First-principles data

crystal, space group, case, method, result
RbMnCl₂Br, #140, "neutral manganese-site vacancy (V_Mn), 40 atoms per supercell", HSE06 hybrid DFT, computed widest gap near the Fermi level 2.252 eV; computed gap between filled and empty levels 0.989 eV; net spin moment of the cell 3 μB; largest spin moment on one atom 4.596 μB
BaScIrO₆, #149, "(112̄0) facet, 5.3 Å thick layer", GGA-PBEsol, surface energy 0.67 J/m²